hybrid DFT (HSE06) run on orthorhombic Al3 In1 P4 (Amm2, #38), under biaxial strain of +1% in the (100) plane finished: calculated direct gap Eg,dir = 2.144 eV
LDA (VWN) run on monoclinic Li2 Mg1 S3 Se1 Zr1 (Pm, #6) finished: calculated direct gap Eg,dir = 0.539 eV
B3LYP run on cubic Bi1 Br6 Cs2 In1 (Fm-3m, #225), under biaxial strain of -2% in the (001) plane finished: calculated direct gap Eg,dir = 1.473 eV
hybrid DFT (HSE06) run on 87R-SiC finished: calculated direct gap Eg,dir = 4.108 eV; vs expt.: SiC (3C, F-43m): smallest direct gap = 6.0 eV (298 K)
hybrid DFT (HSE06) run on double perovskite Ba2YSbO6 (Fm-3m) finished: calculated direct gap Eg,dir = 5.755 eV, 50th-percentile optical transition energy = 11.14 eV
DFT (r2SCAN) run on monoclinic Hf2 O8 Ti1 Zr1 (C2/m, #12), under biaxial strain of +0.5% in the (001) plane finished: calculated direct gap Eg,dir = 2.922 eV
MS2 run on Pb7Se3Te4 (R-3m), R-3m order with 43% unlike pairs finished: calculated direct gap Eg,dir = 0.682 eV
DD-r2SCANH run on orthorhombic C2 N2 Se3 (Pnma, #62), under an applied pressure of 3 GPa finished: calculated direct gap Eg,dir = 3.434 eV
GLLB-SC run on trigonal Ca1 Sn2 Te3 (P-3m1, #164), under biaxial strain of +1% in the (0001) plane finished: calculated direct gap Eg,dir = 1.102 eV
hybrid DFT (HSE06) run on rhombohedral Na1 Sc1 Te2 (R-3m, #166) finished: calculated direct gap Eg,dir = 2.155 eV, directionally averaged hole effective mass (harmonic mean) = 0.293 m_0
DFT (PBEsol) run on orthorhombic Ir2 Sb2 V1 Y1 (Pmn2_1, #31) finished: calculated direct gap Eg,dir = 0.629 eV
DFT (PBEsol) run on hexagonal S1 Zn1 (P6_3mc, #186), under biaxial strain of +1% in the (0001) plane finished: calculated direct gap Eg,dir = 1.997 eV; vs expt.: unstrained S1 Zn1 (sphalerite, F-43m): band gap = 3.6 eV (at Γ)
M06-2X run on tetragonal Ag3 Nb1 O4 (I-42m, #121) finished: calculated direct gap Eg,dir = 5.038 eV
GW (G₀W₀@r2SCAN) run on C6Br4S4 (P21/c) finished: calculated direct gap Eg,dir = 3.051 eV
GW (G₀W₀@r2SCAN) run on monoclinic C7H3F2As (P2_1/m, #11) finished: calculated direct gap Eg,dir = 4.492 eV
GW (G₀W₀@HSE06) run on gamma-PbGe4O9 finished: calculated direct gap Eg,dir = 6.159 eV